DFT results

| Crystal | Space group | Case | Theory | Result |
|---|---|---|---|---|
| Cu₂AuPS₄ | I4̄2m, #121 | - | optPBE-vdW | cell volume per atom 19 A^3/atom |
| AgSn2 | R-3m | - | r2SCAN+rVV10 | DOS within ~0.2 eV of E_F 0.441 states/eV per atom; ħω_p (directional average) 8.102 eV; unscreened plasma energy in the basal plane 8.476 eV; Drude plasma frequency for light polarized along c 7.295 eV; ρ × λ (directional average) 9.511 10⁻¹⁶ Ω m²; ρ_0λ within the basal plane 8.745 10⁻¹⁶ Ω m² |
| BiCaKI₆ | P312, #149 | +0.8% biaxial strain in the (0001) plane | MACE-MPA-0 (machine-learned potential) | E(ε) − E(0) 0.398 meV atom⁻¹; mean in-plane stress (negative in compression) 0.161 GPa |
| PbTiZrO₂ | Cmcm, #63 | - | DFT-r2SCAN | magnetization M 0.2 μB/atom |